DFT results

Calculations on Ca$_2$Pd$_5$Ga$_4$ (space group #69) with r2SCAN yield a calculated bandgap of 0.0 eV.
Calculations on MgHgCdZnTe4 (space group I-4) with HSE06+D3 yield a calculated bandgap of 1.8 eV.
Calculations on Th$_3$Ni$_3$Sb$_4$ (space group #220) with HSE06 yield a calculated bandgap of 1.0 eV.
With HSE06, we obtain for Mn$_2$GaCr$_3$S$_8$ (space group #166) a calculated bandgap of 1.8 eV.
Calculations on Ca$_5$Mg$_4$N$_6$ (space group #14) with HSE06 yield a calculated bandgap of 2.9 eV.
Calculations on NaCl-type lithium iodide with HSE06 yield a calculated bandgap of 5.3 eV. As measured, it has a band gap of 6.1 eV (rock salt, mostly low-temperature values).
With r2SCAN, we obtain for Fe$_2$Pd$_2$PtAl (space group #10) a calculated bandgap of 0.0 eV.
With r2SCAN, we obtain for ordered Na$_{1.5}$Li$_{0.5}$Mo$_3$Se$_4$ (space group #148) a calculated bandgap of 1.3 eV.
With HSE06, we obtain for KLi$_2$VSi$_4$O$_{12}$ (space group #5) a calculated bandgap of 4.7 eV.
With r²SCANh, we obtain for Pb16PdZr4Ti11O48 (space group I4mm) a calculated bandgap of 2.3 eV.
Calculations on Bi$_6$Te$_2$S (space group #164) with HSE06 yield a calculated bandgap of 0.0 eV.
Calculations on Li$_2$Sn$_3$O$_7$ (space group #5) with G0W0 with spin-orbit coupling yield a calculated bandgap of 4.2 eV.
Calculations on skutterudite Sn$_3$Ir$_2$Te$_3$ with HSE06 yield a calculated bandgap of 1.1 eV.
With DD-r²SCANH with spin-orbit coupling, we obtain for ZnAlMoO4 (space group R3m) a calculated bandgap of 3.5 eV.
Calculations on Er$_3$Ni$_7$B$_2$ (space group #194) with r2SCAN (remark: 4f levels left out) yield a calculated bandgap of 0.0 eV.
Calculations on anatase hafnium oxide (no spin) with r²SCAN+U yield a calculated bandgap of 5.0 eV. Experimentally, HfO2 (phase not stated) has a band gap of 5.9 eV.
Calculations on Sr$_2$SbS$_2$ (space group #129) with r²SCAN+rVV10 yield a calculated bandgap of 0.0 eV.
With DD-r²SCANH with spin-orbit coupling, we obtain for GeSi38BC39As (space group P1) a calculated bandgap of 3.3 eV.
Calculations on cubic pyrochlore lead pyrotantalate with HSE06 yield a calculated bandgap of 2.6 eV.
With HSE06, we obtain for Rh$_5$Cu$_3$Be$_8$ (space group #221) a calculated bandgap of 0.0 eV.
Calculations on lead(IV) sulfide (PbS$_2$) (space group #140) with HSE06 with spin-orbit coupling yield a calculated bandgap of 0.2 eV.
Calculations on Hf$_3$CrC$_3$ (space group #8) with r2SCAN yield a calculated bandgap of 0.0 eV.
With HSE06, we obtain for TlLu$_7$Ge$_4$O$_{20}$ (space group #1) a calculated bandgap of 3.9 eV.
Calculations on SrLa2O3S (space group R3m) with r2SCAN yield a calculated bandgap of 3.4 eV.
With r²SCAN+rVV10, we obtain for ZnAlPSe (space group P3m1) a calculated bandgap of 2.2 eV.
With HSE06, we obtain for Ba$_2$Ca(BO$_3$)$_2$ (space group #12) a calculated bandgap of 6.4 eV.
With HSE06, we obtain for LiPb3SiSe4I3 (space group P63) a calculated bandgap of 3.1 eV.
With HSE06, we obtain for sodium tungstate (Na$_2$WO$_4$) (space group #227) a calculated bandgap of 6.8 eV.
With r2SCAN, we obtain for ordered TlMg$_6$Cd$_2$In$_{0.5}$Al$_{0.5}$Se$_9$ (space group #6) a calculated bandgap of 0.3 eV.
With r²SCAN+rVV10, we obtain for Rh$_4$Zr$_3$Te$_4$ (space group #215) a calculated bandgap of 1.1 eV.
With HSE06, we obtain for Ga2GeO5 (space group C2/c) a calculated bandgap of 4.4 eV.
Calculations on Na$_{15}$SrO(CN$_2$)$_7$(OH) (space group #8) with r²SCAN+rVV10 yield a calculated bandgap of 3.7 eV.